Computed values

Within r2SCAN+SOC, a neutral Ag vacancy defect in AgCu2Al (space group P4mm) (vs. pure elements, 32 atoms/cell) (remark: doubtful: it includes the strain energy of another functional's geometry) is found to have a defect formation energy of 0.98 eV. Within CHGNet 0.3.0 (machine-learned potential), a (001)-oriented PdIn4 surface (space group P4/nbm) (t_film = 11.6 Å) is found to have a γ_surf of 0.11 J/m2. Sc substituting for Y (17-fold site) in Y3Ag3Ga8 (space group C2/m) (1 in every 6 substituted) was studied in DFT-PBEsol, where its energy of substitution equals 0.51 eV. Within DFT-PBEsol, a (11-20)-oriented PdNi7 surface (space group R-3m) (t_film = 5.0 Å) is found to have an electronic DOS in a window of about ±0.2 eV centered on the Fermi energy of 1.983 states/eV per atom, a spin polarization near E_F of -82.65 % and a largest local spin magnetic moment μ_spin of 0.852 μB. A neutral Al vacancy defect (next to 8 Al, 2 Nb and 2 Ti) in TiNbAl6 (space group C2/m) (24-site supercell) was studied in WC, where its electronic DOS in a window of about ±0.4 eV centered on the Fermi energy equals 0.492 states/eV per atom. Within DFT-PBEsol, a neutral Co antisite on the Li site in Na2LiCoH6 (space group P-3m1) (vs. pure elements, 60 atoms/cell) is found to have a defect formation energy of 1.78 eV. A neutral F vacancy defect in K4H3F (space group I4/mmm) (32-site supercell) was studied in DFT (r2SCAN), where its cell spin magnetic moment equals 1 μB and its largest local spin magnetic moment μ_spin equals 0.017 μB. Within DFT-PBEsol, Ir substituting for Cu (site 1 of 2) in Cu3PSe4 (copper selenophosphate) (space group Pmn2_1) (1 in every 12 substituted) is found to have a calculated energy separation between the highest filled and lowest empty states of 0.000 eV. Ni substituting for Pd (site 1 of 3) in PtPd5Ag4 (space group P4/mmm) (1 in every 20 substituted) was studied in DFT-PBEsol, where its electronic DOS in a window of about ±0.4 eV centered on the Fermi energy equals 0.934 states/eV per atom, its spin polarization near E_F equals -4.87 % and its largest local spin magnetic moment μ_spin equals 0.357 μB. Zr4CO (space group P2/m) was studied in DFT (LDA), where its electronic DOS in a window of about ±0.4 eV centered on the Fermi energy equals 0.819 states/eV per atom. Within OFR2, a neutral Zr vacancy defect in MgZr2Pt2 (space group P4/mbm) (30-site supercell) is found to have an electronic DOS in a window of about ±0.4 eV centered on the Fermi energy of 0.717 states/eV per atom. Within rMS-RPBEl, a free-standing 2D crystal of Nb2Se3 (space group P3m1) (layer number N = 1) is found to have an electronic DOS in a window of about ±0.2 eV centered on the Fermi energy of 0.458 states/eV per atom. Within PBEsol+SOC, the (110) surface of MnAu2Ga (space group Fm-3m) (4.5 Å film) is found to have a vacuum work function of 4.69 eV. Within DFT-PBEsol, a (100)-oriented HfGaAl surface (space group P4/nmm) (t_film = 7.7 Å) is found to have a vacuum work function of 4.24 eV. a (101)-oriented BaAl2Si2 surface (space group I4/mmm) (t_film = 16.0 Å) was studied in DFT-PBEsol, where its electronic DOS in a window of about ±0.2 eV centered on the Fermi energy equals 0.288 states/eV per atom. Within OFR2, Be2Zr (space group Cmmm) is found to have an electronic DOS in a window of about ±0.4 eV centered on the Fermi energy of 0.688 states/eV per atom.